First-principles data

PET-MAD-S 1.6 (machine-learned potential) run on Al2ScInO6 (P21/c), +1% biaxial strain parallel to (001) finished: lowest zone-center optical phonon frequency (negative if imaginary) = -79.70 cm-1
PBEsol run on Ti2CaSrO6 (I-42m), applied [100]–[001] shear of +1.5% finished: lowest zone-center optical phonon frequency (negative if imaginary) = -58.24 cm-1
PBEsol run on TaPb2LaO6 (Pmm2) finished: lowest zone-center optical phonon frequency (negative if imaginary) = -108.8 cm-1
MACE-MPA-0 (machine-learned potential) run on Ga3In2As5 (I-4m2), +1.5% [110] uniaxial strain finished: lowest zone-center optical phonon frequency (negative if imaginary) = 48.09 cm-1
MACE-MPA-0 (machine-learned potential) run on AlGa2As3 (P3m1), +2% strain along [11-20], no Poisson relaxation finished: lowest zone-center optical phonon frequency (negative if imaginary) = 52.68 cm-1
PET-MAD-S 1.6 (machine-learned potential) run on VTa3Se10 (Cm) finished: lowest zone-center optical phonon frequency (negative if imaginary) = -29.51 cm-1
PET-MAD-S 1.6 (machine-learned potential) run on TaC (F-43m), applied [001]–[110] shear of +4.5% finished: lowest zone-center optical phonon frequency (negative if imaginary) = 632.6 cm-1
PBEsol run on layered hexagonal AlN (P63/mmc), starting from the P63/mmc structure (remark: doubtful) finished: lowest zone-center optical phonon frequency (negative if imaginary) = 271.0 cm-1
PET-MAD-S 1.6 (machine-learned potential) run on Ge5C3 (P-43m), on the lattice of Si5C3 finished: lowest zone-center optical phonon frequency (negative if imaginary) = 161.0 cm-1
GFN1-xTB (tight binding) run on beta-Sn, +1% biaxial strain parallel to (001) finished: lowest zone-center optical phonon frequency (negative if imaginary) = -53.76 cm-1
PET-OMat-S (machine-learned potential) run on Sn2GeC (Pm) finished: lowest zone-center optical phonon frequency (negative if imaginary) = 21.66 cm-1
MACE-MPA-0 (machine-learned potential) run on Ga5As4Sb (Cm) finished: lowest zone-center optical phonon frequency (negative if imaginary) = 55.93 cm-1
PBEsol run on Mg2Cd2Se3Te (P3m1) finished: lowest zone-center optical phonon frequency (negative if imaginary) = 25.52 cm-1
r2SCAN run on LiAg2 (P6/mmm) finished: lowest zone-center optical phonon frequency (negative if imaginary) = -55.90 cm-1
PBE run on CuPt-ordered In2PAs, +1% strain along [0001], no Poisson relaxation finished: lowest zone-center optical phonon frequency (negative if imaginary) = 48.70 cm-1
PET-MAD-S 1.6 (machine-learned potential) run on MgZnF4 (Cmmm), -1.6% uniaxial strain along [010] finished: lowest zone-center optical phonon frequency (negative if imaginary) = 70.06 cm-1